formula  symmetry  system  method  remark  result
Hf2ZrIn  P4/mmm  -  hybrid DFT (HSE06)  -  bulk modulus 97 GPa
SrCaPtAu  F-43m  -  hybrid DFT (HSE06)  -  DOS within ~0.2 eV of EF 0.403 states/eV per atom; average band velocity magnitude at EF 7.731 10⁵ m/s
BaZnGe  P6_3/mmc  (0001)-plane biaxial strain: +1.6%  DFT (PBEsol)  without LO-TO splitting  highest phonon wavenumber at q = 0 (without LO–TO splitting) 183 cm-1
CaAl2La  Fm-3m  -  hybrid DFT (HSE06)  -  elastic stiffness coefficient c44 54.40 GPa; ν (Hill average) 0.214; longitudinal wave velocity of the polycrystalline aggregate 4.955 km/s; polycrystalline transverse sound velocity 2.988 km/s; elastic-constant Debye temperature TD 330.0 K
HfCoGe2Si2  R3m  -  DFT (PBEsol)  -  elastic stiffness coefficient c33 298.5 GPa; elastic stiffness coefficient c44 105.0 GPa; intraband plasma frequency ωp (isotropic average) 4.005 eV; ħω_p,ab 3.797 eV; unscreened plasma frequency along c 4.393 eV; orientationally averaged ρλ figure of merit 19.01 10⁻¹⁶ Ω m²
Ba2MgSi  Amm2  -  vdW-DF2  -  V/N 39.2 Å^3/atom
BaSrSe2O8  R-3  -  DFT (PBEsol)  -  ΔHf -1.73 eV/atom
Co3NiCu2In2  Fmmm  -  PET-OMat-S (machine-learned potential)  -  VRH shear modulus G 53.91 GPa; modulus of elasticity (Hill average) 142.3 GPa; maximum phonon frequency at Γ (simulation cell) 256.5 cm-1; ν (Hill average) 0.320; longitudinal wave velocity of the polycrystalline aggregate 4.714 km/s; polycrystalline transverse sound velocity 2.425 km/s
CuTaAl6  P4/mmm  -  DFT (PBEsol)  without LO-TO splitting  highest phonon wavenumber at q = 0 (without LO–TO splitting) 348 cm-1
Mg3Hf2TiIr3Ga3  Imm2  -  PET-OMAD-S (machine-learned potential)  -  V/N 15.7 Å^3/atom
TaRh2  P6_3/mmc  -  optPBE-vdW  -  V/N 15.6 Å^3/atom
molybdenum dinitride  P6_3/mmc  external pressure of 10 GPa  DD-RSH-CAM  -  theoretical band gap 1.50 eV